Simulation summary

low-cristobalite SiO₂ (101) facet terminated by single silanols at 4.9/nm², Si atom (in C3H7O2Si; bonded to O and 2 C, and to O of the surface) of the adsorbed product of the step O-SiMe2(NMe2)* + HCOOH → O-SiMe2(O2CH)* + HNMe2 (earlier: SiMe2(NMe2)2 binds at O-H and loses NMe2 as HNMe2), 0.61 nm⁻² coverage by r²SCAN on r²SCAN+rVV10 geometries (remark: the product may have lower forms) → Bader atomic charge q(Si) in the electronic ground state 3.00 e, final-state partial charge on Si from Bader analysis, including the charge of the core hole 2.55 e, adsorbate Bader electron gain in the core-hole state (overstates charge transfer) 0.20
Si(100)-(2×1), with one H on each dimer atom, surface Si atom (bonded to H and 2 Si, and to Cl of the adsorbate; level with the adsorbate-free surface's top heavy atom) beside reacted GeCl4 (split into Cl3Ge (on Si) and Cl (on Si)), coverage 0.85 per nm² by r²SCAN on r²SCAN+rVV10 geometries (remark: other products may be lower) → Bader atomic charge q(Si) in the electronic ground state 1.13 e, final-state partial charge on Si from Bader analysis, including the charge of the core hole 0.18 e